First-principles data

When gallium-site silicon complexed with gallium-site calcium in wurtzite gallium mononitride (P6$_{3}$mc, #186) (charge +1, spin 1/2, about C1 symmetry, nucleus: Ga with 4 N at 1.94 to 1.95 Å, 3.38 Å from the atom with the most spin) is calculated with r2SCAN on HSE06 geometries (remark: the isotropic part lacks core polarization; in a test radical the isotropic part was over 25% off the all-electron value), the gallium-69 contact hyperfine constant is -16.8 MHz and the ⁶⁹Ga anisotropic hyperfine parameter b (A∥ = a + 2b) is 0.58 MHz.
When oxygen-site sulfur in beta-gallium sesquioxide (charge +1, spin 1/2, on the O site with 3 Ga at a mean 1.91 Å, about C1 symmetry, nucleus: Ga with 6 O at 1.92 to 2.06 Å, 3.25 Å from the atom with the most spin) is calculated with r2SCAN on HSE06 geometries (remark: this charge is never the stable one; the isotropic part lacks core polarization; in a test radical the isotropic part was over 25% off the all-electron value), the gallium-69 contact hyperfine constant is -25.6 MHz and the ⁶⁹Ga anisotropic hyperfine parameter b (A∥ = a + 2b) is -0.45 MHz.
When C on As's site next to Ga on As's site in zinc-blende GaAs (F-43m) (charge 0, spin 1/2, about Cs symmetry, nucleus: Ga with 4 As at 2.45 to 2.46 Å, 6.17 Å from the atom with the most spin, mean of 2 alike) is calculated with DD-PBE0 on HSE06 geometries (remark: probably depends on the cell's size; the isotropic part lacks core polarization), the gallium-69 contact hyperfine constant is 14.0 MHz and the ⁶⁹Ga anisotropic hyperfine parameter b (A∥ = a + 2b) is 5.90 MHz.
We ran DFT-HSE06 on gallium-site hafnium in zinc-blende gallium monophosphide (charge 0, spin 1/2, about D2 symmetry, nucleus: Ga with 4 P at 2.35 to 2.36 Å, 3.9 Å from the atom with the most spin, mean of 4 alike, the lower in isotropic coupling's size of 2 such) (remark: the isotropic part lacks core polarization) and found that its gallium-69 contact hyperfine constant is 22.3 MHz and its ⁶⁹Ga anisotropic hyperfine parameter b (A∥ = a + 2b) is 0.40 MHz.